Simulation summary

At the DFT-r2SCAN level, ordered W0.5Mo0.5Ni7 (P4/mmm) shows an E_form of 0.01 eV per atom. At the DFT-r2SCAN level, ScHfTi (Cmcm) shows an E_form of 0.04 eV per atom.